{"compound": "MgZnBi", "space_group": "C2/m", "method": "r²SCAN+rVV10", "mean Bader basin volume (Mg) [Å³]": 7.6, "mean Bader basin volume (Zn) [Å³]": 23.5, "mean Bader basin volume (Bi) [Å³]": 43.4}
{"compound": "La2Fe2Si2C", "space_group": "C2/m", "method": "r²SCAN", "mean Bader basin volume (La) [Å³]": 21.6, "mean Bader basin volume (Fe) [Å³]": 13.9, "mean Bader basin volume (Si) [Å³]": 21.8, "mean Bader basin volume (C) [Å³]": 13.6}
{"compound": "UNi2Si2", "space_group": "I4/mmm", "method": "r²SCAN", "mean Bader basin volume (U) [Å³]": 19.4, "mean Bader basin volume (Ni) [Å³]": 13.2, "mean Bader basin volume (Si) [Å³]": 14.5}
{"compound": "Rh5Ir6Cu", "space_group": "Immm", "method": "r²SCAN", "mean Bader basin volume (Rh) [Å³]": 13.0, "mean Bader basin volume (Ir) [Å³]": 15.2, "mean Bader basin volume (Cu) [Å³]": 9.9}